DFT results

Si (Fd-3m), substitutional Bi on the Si site at the 90° Shockley partial dislocation, Burgers vector 1/6⟨112⟩, line along ⟨110⟩, glide plane (111), core structure: glide set, with the single-period reconstruction, one defect per 15.4 Å of line
functional: r2SCAN meta-GGA
nearest-neighbor distance of Bi at the dislocation core, charge state +1: 2.64 Å
q_Löwdin(Bi) at the dislocation core, defect charge q = +1: 0.29 e
distance r from the core center, most stable site, charge state +1: 3.5 Å
excess Voronoi cell volume in the defect-free core at its preferred segregation site (charge state +1): 6.3 %